Relaxed structures from a DFT study of As on P's site at the P core of the 90° Shockley partial in InP (F-43m)

They can include metastable forms and reference structures, such as a clean host or a free molecule. Learned potentials proposed many of the starting structures, and made any amorphous part.

The defect in the dipole's cell (AsIn288P287, charge -3, net moment 1 μB), relaxed in r2SCAN:
576
Lattice="20.4103 -20.5032 0.021 22.9027 20.5032 -0.0398 0 0 16.707" pbc="T T T"
P 21.229 -17.53 0.039
In 23.619 -16.67 0.03
P 16.283 -14.098 0.035
P 23.511 -14.112 0.014
In 18.697 -13.25 0.027
P 11.426 -10.659 0.036
P 18.669 -10.685 0.014
In 13.848 -9.798 0.013
In 21.082 -9.834 0.005
In 8.946 -6.377 0.027
P 37.635 -3.855 0.048
P 8.848 -3.821 0.028
In 3.964 -2.992 0.029
P 39.675 -0.432 0.021
In 8.193 0.399 0.045
P 36.869 2.951 0.033
In 39.279 3.833 0.017
P 24.614 6.398 -0.018
P 31.931 6.372 0.022
P 17.445 6.452 -0.013
In 27.045 7.224 -0.013
In 19.837 7.293 -0.019
In 34.344 7.259 0.018
P 19.836 9.844 -0.01
P 27.06 9.795 -0.008
In 15.033 10.667 0.007
In 22.237 10.689 -0.013
In 29.475 10.666 0.006
P 14.98 13.211 0.047
P 22.178 13.244 -0.006
P 29.437 13.232 -0.006
In 17.354 14.104 0.006
In 24.583 14.092 -0.01
P 24.459 16.647 -0.009
In 19.596 17.524 0.004
In 32.96 -3.036 0.092
P 3.569 -0.451 0.099
In 1.15 0.419 0.055
In 37.199 0.37 0.128
In 31.965 3.79 0.066
As 32.781 -0.43 0.18
In 14.544 0.596 0.192
In 12.06 0.595 1.465
P 12.745 -3.724 1.935
In 25.415 0.365 1.889
In 12.665 -6.303 2.039
P 27.154 -3.89 2.04
P 22.93 -0.44 2.049
P 25.749 2.936 2.032
P 11.434 3.038 2.014
In 28.237 3.711 2.008
In 6.765 3.891 2.041
In 13.796 3.945 2.039
P 28.271 6.315 2.05
In 9.074 7.282 2.025
P 17.63 -17.517 2.134
In 20.031 -16.662 2.126
P 19.916 -14.104 2.112
P 27.092 -14.067 2.068
In 15.034 -13.275 2.125
In 22.318 -13.253 2.102
P 15.036 -10.689 2.108
P 22.277 -10.697 2.092
P 29.453 -10.683 2.062
In 31.864 -9.881 2.067
In 10.214 -9.773 2.127
In 17.46 -9.829 2.104
In 24.676 -9.834 2.085
P 31.84 -7.35 2.056
P 17.506 -7.261 2.103
P 24.694 -7.286 2.078
P 10.225 -7.183 2.114
In 19.932 -6.409 2.088
In 27.093 -6.43 2.068
In 34.191 -6.401 2.146
P 20.076 -3.85 2.09
P 5.224 -3.829 2.127
In 22.504 -2.972 2.058
In 29.539 -3.023 2.051
In 15.271 -2.93 2.057
In 36.481 -2.883 2.136
P 29.904 -0.504 2.074
P 15.901 -0.445 2.111
P 35.896 -0.428 2.145
In 18.273 0.427 2.094
In 40.861 0.427 2.095
P 4.404 2.969 2.092
P 18.517 2.985 2.069
In 35.58 3.69 2.143
In 20.917 3.851 2.062
P 35.523 6.31 2.099
P 21.009 6.412 2.069
P 13.847 6.478 2.067
In 30.691 7.211 2.11
In 16.249 7.282 2.074
In 23.418 7.266 2.067
P 16.24 9.826 2.085
P 23.438 9.828 2.076
P 30.707 9.803 2.093
In 18.628 10.689 2.078
In 25.852 10.678 2.075
P 18.567 13.238 2.084
P 25.81 13.242 2.081
In 20.957 14.096 2.08
In 28.224 14.113 2.086
P 20.824 16.645 2.079
In 23.212 17.503 2.074
P 22.868 20.051 2.081
P 34.12 -3.854 2.209
In 7.645 -2.925 2.156
In 4.805 0.424 2.162
P 33.075 2.866 2.226
P 7.257 -0.384 2.268
In 32.36 0.366 2.625
P 12.32 -0.424 3.855
P 30.613 -4.083 4.098
In 26.063 -2.996 4.134
In 11.639 -2.888 4.094
P 26.354 -0.447 4.127
In 21.775 0.432 4.149
In 28.732 0.42 4.06
In 37.277 0.387 4.072
P 14.932 2.973 4.112
P 22.102 2.983 4.144
In 17.322 3.838 4.147
In 24.54 3.826 4.109
In 10.277 3.936 4.115
P 24.628 6.397 4.143
P 10.267 6.477 4.114
In 27.057 7.239 4.125
P 21.235 -17.527 4.214
In 23.631 -16.671 4.203
P 16.294 -14.097 4.207
P 23.512 -14.116 4.19
In 25.905 -13.26 4.174
In 18.705 -13.248 4.199
P 11.419 -10.684 4.209
P 18.676 -10.687 4.188
P 25.852 -10.711 4.17
In 28.25 -9.879 4.155
In 13.83 -9.775 4.186
In 21.087 -9.834 4.18
P 21.124 -7.278 4.173
P 28.234 -7.345 4.152
P 13.852 -7.188 4.161
In 30.647 -6.593 4.151
In 16.301 -6.369 4.186
In 23.528 -6.406 4.161
In 9.025 -6.247 4.205
P 23.652 -3.855 4.154
P 37.671 -3.866 4.188
P 16.416 -3.805 4.19
P 9.064 -3.64 4.213
In 3.933 -2.999 4.204
In 18.882 -2.966 4.169
P 3.551 -0.455 4.198
P 19.341 -0.435 4.225
P 39.731 -0.434 4.194
In 1.14 0.422 4.194
In 14.716 0.4 4.187
P 29.373 2.925 4.176
P 36.905 2.956 4.211
P 7.887 3.099 4.151
In 39.304 3.841 4.181
P 31.885 6.345 4.228
P 17.412 6.398 4.159
In 34.318 7.225 4.18
In 12.663 7.295 4.154
In 19.808 7.261 4.155
P 12.644 9.83 4.15
P 19.82 9.818 4.163
P 27.085 9.819 4.152
In 15.04 10.668 4.166
In 22.221 10.676 4.162
In 29.502 10.716 4.17
P 14.996 13.207 4.18
P 22.165 13.232 4.168
P 29.506 13.301 4.167
In 17.371 14.096 4.173
In 24.568 14.084 4.166
P 24.435 16.639 4.166
In 19.626 17.521 4.172
In 32.912 -3.126 4.348
In 31.882 3.755 4.289
In 8.373 0.582 4.395
P 32.247 -0.659 5.053
In 10.856 0.586 5.66
P 30.168 -0.661 5.896
P 29.451 -10.689 6.247
In 27.101 -6.455 6.242
P 20.079 -3.853 6.25
P 27.171 -3.907 6.229
In 29.576 -3.153 6.182
In 22.503 -2.982 6.243
P 36.2 -0.446 6.219
In 25.294 0.454 6.233
P 11.445 3.035 6.178
P 18.492 2.982 6.241
P 25.69 2.997 6.235
In 20.905 3.84 6.227
In 13.835 3.861 6.216
In 28.137 3.853 6.214
P 13.845 6.416 6.224
P 21.004 6.404 6.241
P 28.235 6.414 6.247
In 9.073 7.272 6.214
In 16.234 7.268 6.245
In 23.416 7.254 6.23
P 23.433 9.816 6.246
In 25.848 10.662 6.241
P 25.8 13.225 6.248
In 28.211 14.094 6.247
P 17.627 -17.514 6.316
In 20.032 -16.664 6.305
P 19.914 -14.104 6.291
P 27.089 -14.075 6.276
In 22.318 -13.255 6.28
In 15.073 -13.233 6.292
P 15.05 -10.661 6.271
P 22.277 -10.696 6.27
In 31.856 -9.875 6.264
In 10.216 -9.776 6.294
In 17.473 -9.821 6.274
In 24.675 -9.833 6.254
P 17.517 -7.26 6.261
P 24.695 -7.283 6.25
P 31.842 -7.344 6.26
P 10.225 -7.186 6.291
In 34.231 -6.502 6.309
In 19.939 -6.408 6.259
In 12.664 -6.305 6.272
P 5.2 -3.856 6.28
P 12.733 -3.72 6.276
In 36.495 -2.992 6.275
In 7.609 -2.931 6.277
In 15.237 -2.913 6.3
P 7.003 -0.441 6.325
P 22.894 -0.441 6.254
In 4.635 0.415 6.319
In 18.111 0.436 6.298
In 40.894 0.436 6.273
P 4.391 2.974 6.278
In 35.671 3.824 6.299
In 6.763 3.879 6.267
P 35.562 6.396 6.275
In 30.671 7.256 6.289
P 16.233 9.817 6.252
P 30.699 9.834 6.269
In 18.627 10.676 6.252
P 18.571 13.225 6.256
In 20.96 14.092 6.259
P 20.835 16.644 6.261
In 23.221 17.51 6.261
P 22.914 20.065 6.267
P 34.176 -3.973 6.365
P 15.651 -0.376 6.414
P 33.241 2.936 6.375
In 33.829 0.436 6.725
P 10.58 -0.44 8.034
In 29.093 0.423 8.087
P 26.594 -0.434 8.224
In 25.899 -13.211 8.349
P 25.867 -10.666 8.345
In 28.272 -9.836 8.333
P 28.282 -7.291 8.333
P 13.885 -7.236 8.337
In 30.685 -6.467 8.34
In 23.537 -6.402 8.341
P 30.732 -3.923 8.306
P 16.468 -3.845 8.346
P 23.674 -3.843 8.33
In 18.912 -2.986 8.345
In 26.086 -2.964 8.307
In 11.264 -2.909 8.268
P 19.339 -0.451 8.341
In 21.742 0.444 8.327
P 7.942 2.974 8.332
P 22.071 2.992 8.331
P 29.399 2.967 8.268
P 15.014 3.108 8.329
In 10.302 3.889 8.277
In 17.389 3.912 8.335
In 24.496 3.858 8.322
P 10.262 6.435 8.295
P 24.6 6.416 8.336
P 17.445 6.456 8.335
In 12.663 7.249 8.311
In 19.84 7.291 8.334
In 27.024 7.258 8.34
P 12.652 9.786 8.315
P 19.835 9.842 8.343
P 27.051 9.821 8.345
In 22.239 10.684 8.34
P 22.178 13.239 8.347
P 29.434 13.243 8.347
In 17.374 14.072 8.347
In 24.584 14.086 8.344
P 24.46 16.642 8.345
P 21.236 -17.528 8.395
In 23.626 -16.665 8.385
P 16.285 -14.099 8.387
P 23.518 -14.106 8.368
In 18.7 -13.246 8.38
P 11.415 -10.677 8.388
P 18.672 -10.682 8.368
In 13.838 -9.809 8.366
In 21.086 -9.828 8.358
P 21.126 -7.267 8.352
In 8.945 -6.373 8.38
In 16.323 -6.4 8.354
P 37.667 -3.889 8.368
P 8.847 -3.817 8.382
In 3.965 -2.994 8.384
P 39.751 -0.447 8.365
In 1.161 0.422 8.412
In 8.191 0.398 8.399
In 37.316 0.358 8.354
P 36.893 2.927 8.383
In 31.891 3.765 8.404
In 39.295 3.836 8.369
P 31.887 6.354 8.371
In 34.315 7.234 8.364
In 15.043 10.641 8.35
In 29.47 10.679 8.358
P 14.999 13.18 8.385
In 19.622 17.503 8.351
In 33.115 -3.071 8.493
P 3.576 -0.452 8.453
In 14.545 0.597 8.547
P 33.823 -0.669 9.032
In 12.06 0.594 9.819
P 29.938 -0.507 10.25
P 12.745 -3.723 10.288
P 35.972 -0.52 10.327
In 25.379 0.433 10.333
P 27.089 -14.069 10.422
P 22.283 -10.691 10.444
P 29.45 -10.69 10.417
In 31.863 -9.905 10.418
In 24.682 -9.827 10.437
P 31.846 -7.377 10.41
P 24.706 -7.274 10.428
In 19.933 -6.407 10.442
In 27.109 -6.429 10.416
In 12.665 -6.302 10.392
P 27.196 -3.876 10.396
P 20.081 -3.846 10.441
In 29.597 -3.051 10.382
In 22.509 -2.97 10.418
In 15.269 -2.929 10.413
P 22.927 -0.43 10.397
P 4.403 2.968 10.448
P 11.435 3.037 10.368
P 18.514 2.991 10.427
P 25.713 2.983 10.395
In 28.175 3.808 10.386
In 6.764 3.889 10.396
In 13.798 3.943 10.394
In 20.913 3.858 10.432
P 35.511 6.296 10.443
P 21.007 6.418 10.43
P 28.248 6.382 10.416
P 13.849 6.475 10.421
In 9.072 7.275 10.378
In 16.252 7.276 10.429
In 23.417 7.267 10.437
P 16.241 9.819 10.442
P 23.435 9.829 10.437
P 30.703 9.82 10.444
In 18.63 10.683 10.435
In 25.849 10.679 10.443
P 18.569 13.232 10.443
P 25.808 13.243 10.441
In 20.961 14.087 10.437
In 28.222 14.115 10.444
P 20.83 16.637 10.439
In 23.217 17.498 10.431
P 22.88 20.048 10.438
P 17.639 -17.517 10.487
In 20.04 -16.659 10.481
P 19.92 -14.101 10.464
In 15.027 -13.283 10.475
In 22.322 -13.248 10.454
P 15.033 -10.695 10.46
In 10.213 -9.77 10.477
In 17.457 -9.831 10.457
P 17.506 -7.262 10.455
P 10.225 -7.181 10.466
In 34.224 -6.519 10.517
P 5.222 -3.828 10.485
In 36.506 -3.011 10.468
In 7.643 -2.925 10.511
P 15.901 -0.443 10.468
In 4.803 0.422 10.521
In 18.271 0.433 10.458
In 40.881 0.431 10.461
P 33.038 2.858 10.527
In 35.565 3.676 10.464
In 30.681 7.236 10.461
P 34.174 -3.998 10.601
P 7.255 -0.384 10.623
In 32.29 0.368 10.729
P 12.32 -0.424 12.21
In 28.786 0.427 12.301
P 30.632 -4.092 12.445
In 11.638 -2.888 12.448
In 37.243 0.393 12.427
P 23.51 -14.116 12.543
In 18.703 -13.251 12.55
In 25.904 -13.26 12.528
P 18.677 -10.689 12.539
P 25.85 -10.71 12.522
In 28.247 -9.878 12.509
In 13.832 -9.773 12.538
In 21.088 -9.834 12.532
P 21.128 -7.276 12.523
P 28.233 -7.342 12.506
P 13.854 -7.186 12.512
In 30.649 -6.604 12.496
In 16.303 -6.368 12.539
In 23.532 -6.402 12.513
P 16.419 -3.803 12.542
P 23.663 -3.85 12.503
In 18.887 -2.964 12.524
In 26.076 -2.988 12.487
P 26.406 -0.44 12.484
P 39.712 -0.441 12.532
In 14.715 0.401 12.544
In 21.795 0.432 12.527
P 29.373 2.934 12.483
P 14.932 2.974 12.468
P 22.104 2.984 12.51
P 36.887 2.957 12.542
P 7.886 3.097 12.505
In 17.321 3.84 12.508
In 24.542 3.822 12.518
In 39.299 3.832 12.526
In 10.276 3.933 12.468
P 17.41 6.4 12.519
P 24.629 6.394 12.514
P 10.265 6.473 12.467
In 27.057 7.239 12.525
In 34.319 7.228 12.527
In 12.662 7.289 12.509
In 19.806 7.264 12.519
P 12.644 9.823 12.507
P 19.817 9.822 12.526
P 27.085 9.818 12.522
In 15.047 10.638 12.538
In 22.219 10.677 12.525
In 29.503 10.715 12.531
P 22.162 13.233 12.531
P 29.506 13.3 12.523
In 17.374 14.088 12.537
In 24.566 14.083 12.527
P 24.432 16.639 12.528
In 19.633 17.519 12.531
P 21.234 -17.528 12.571
In 23.63 -16.672 12.559
P 16.29 -14.104 12.556
P 11.42 -10.682 12.557
In 9.025 -6.247 12.559
P 37.675 -3.869 12.568
P 9.063 -3.641 12.567
In 3.931 -3 12.562
P 3.546 -0.456 12.557
P 19.355 -0.433 12.58
In 1.134 0.42 12.56
In 31.873 3.773 12.599
P 31.883 6.357 12.562
P 15.011 13.17 12.575
In 32.947 -3.156 12.665
In 8.372 0.58 12.75
P 32.287 -0.668 13.129
In 10.855 0.586 14.014
P 30.253 -0.691 14.053
In 29.559 -3.154 14.517
P 11.444 3.034 14.532
P 19.907 -14.108 14.643
P 27.088 -14.076 14.629
In 22.312 -13.258 14.632
In 15.086 -13.222 14.644
P 15.056 -10.651 14.623
P 22.273 -10.699 14.623
P 29.448 -10.691 14.6
In 31.852 -9.872 14.617
In 10.217 -9.779 14.645
In 17.479 -9.816 14.626
In 24.671 -9.835 14.606
P 17.521 -7.256 14.613
P 24.69 -7.285 14.602
P 31.827 -7.341 14.618
P 10.226 -7.188 14.643
In 19.944 -6.406 14.612
In 27.091 -6.439 14.592
In 12.664 -6.305 14.625
P 5.201 -3.858 14.636
P 20.085 -3.853 14.599
P 27.149 -3.895 14.59
P 12.734 -3.72 14.628
In 22.51 -2.979 14.601
In 36.468 -2.997 14.649
In 7.609 -2.932 14.632
P 22.948 -0.449 14.602
P 36.224 -0.442 14.598
In 40.846 0.43 14.64
P 25.73 2.95 14.604
P 4.391 2.973 14.632
P 18.494 2.98 14.598
In 20.908 3.836 14.595
In 28.194 3.762 14.6
In 6.762 3.878 14.62
In 13.833 3.862 14.572
In 35.681 3.859 14.639
P 28.259 6.35 14.614
P 13.843 6.417 14.581
P 21.005 6.401 14.6
P 35.575 6.425 14.623
In 30.681 7.237 14.648
In 9.072 7.271 14.567
In 16.234 7.266 14.609
In 23.417 7.251 14.597
P 16.234 9.814 14.63
P 23.434 9.814 14.606
P 30.704 9.821 14.623
In 18.622 10.686 14.614
In 25.849 10.66 14.607
P 18.564 13.237 14.63
P 25.801 13.223 14.608
In 20.954 14.1 14.62
In 28.212 14.091 14.605
P 20.825 16.652 14.629
In 23.213 17.515 14.62
P 22.884 20.067 14.624
P 17.611 -17.516 14.669
In 20.02 -16.669 14.658
In 34.214 -6.49 14.673
P 34.141 -3.957 14.737
In 15.24 -2.913 14.653
P 7.002 -0.442 14.68
In 4.635 0.415 14.674
In 18.118 0.434 14.653
In 25.401 0.379 14.695
P 33.255 2.999 14.66
P 15.655 -0.376 14.767
In 33.879 0.503 14.769
P 10.58 -0.442 16.388
In 30.212 0.376 16.422
In 11.265 -2.911 16.621
P 26.766 -0.482 16.624
P 29.55 2.886 16.617
In 10.302 3.893 16.63
P 10.262 6.438 16.649
In 25.892 -13.22 16.702
P 25.853 -10.678 16.698
In 28.255 -9.852 16.685
P 21.119 -7.276 16.705
P 28.24 -7.315 16.685
P 13.889 -7.227 16.69
In 30.633 -6.494 16.697
In 16.328 -6.396 16.707
In 23.529 -6.412 16.695
P 30.622 -3.965 16.669
P 23.659 -3.865 16.685
P 16.473 -3.843 16.698
In 18.918 -2.986 16.696
In 26.042 -2.901 16.67
P 19.355 -0.453 16.688
In 21.769 0.426 16.67
P 7.943 2.975 16.686
P 22.094 2.98 16.682
P 15.012 3.107 16.683
In 24.532 3.834 16.678
In 17.387 3.908 16.69
In 12.662 7.258 16.666
P 12.647 9.796 16.671
